First-principles data

trigonal potassium magnesium chromium fluoride (KMgCrF₆) (space group P3̄1c) by hybrid DFT (HSE06) => calculated min. direct gap 6.01 eV
triclinic C₁₈H₁₂BrNO₃ (space group P1) by hybrid DFT (HSE06) => calculated min. direct gap 3.24 eV, calculated band gap including spin-orbit coupling 3.24 eV